With DFT (r2SCAN), we obtain for a neutral copper vacancy (V_Cu) in AlZn2Cu (I4/mmm, tetragonal) (36-atom supercell, elemental reference states) an energy of formation of 0.41 eV.

With hybrid DFT (HSE06), we obtain for a neutral yttrium vacancy (V_Y) in ScYAsSe (R3m, rhombohedral) (52-atom supercell, elemental reference states) (remark: doubtful: it includes the strain energy of another functional's geometry) an energy of formation of 2.46 eV.